Simulation summary

Crystal  System  Functional  Remark  ¹⁷O quadrupole coupling C_Q (eQV_zz/h) [MHz]  Quadrupole asymmetry parameter η
amorphous In-Ga-Zn oxide (In:Ga:Zn = 3:2:1)  O atom (bonded to 2 In and 1 Ga; 3.57 Å from the defect) at interstitial H (charge +1; as a hydroxyl; nearest metals Ga at 2.4 Å, Zn at 2.7 Å, In at 2.7 Å, Ga at 2.8 Å and In at 3.2 Å)  r2SCAN  such values missed their lab check; a learned potential made the glass  5.42  0.22